First-principles data

clean Mo(110), Mo atom (in ClMoO2; bonded to 2 O and Cl, and to 3 Mo of the surface) of reacted MoO2Cl2 (split into ClMo (on Mo), 2 × O (on Mo) and Cl (on Mo)), adsorbed at a surface density of 0.89 × 10¹⁴ per cm²
functional: PBEsol ΔSCF on r²SCAN+rVV10 geometries
remark: its lab check passed, but had no case like this; other products may be lower; less sure for a transition metal in a compound
core-level Mo 3d5/2 binding energy (from the Fermi level, calibrated to one measured line): 227.79 eV
core-level Mo 3d5/2 binding-energy shift (relative to the substrate's own line): -0.11 eV